DFT results

| Crystal | Space group | Theory | Result |
|---|---|---|---|
| Ti₂MoGa | P4/mmm, no. 123 | r2SCAN meta-GGA | position of the lowest plasmon resonance 15.32 eV; bandwidth of hyperbolic dispersion 0.00 eV |
| EuRu2Ge2 | I4/mmm | r2SCAN meta-GGA | position of the lowest plasmon resonance 15.79 eV; bandwidth of hyperbolic dispersion 0.00 eV |
| Ta₆SnSb | Pm3̄, no. 200 | r2SCAN meta-GGA | position of the lowest plasmon resonance 18.83 eV |
| NiAs-type AlAs | P63/mmc | r2SCAN meta-GGA | position of the lowest plasmon resonance 18.05 eV; bandwidth of hyperbolic dispersion 0.00 eV |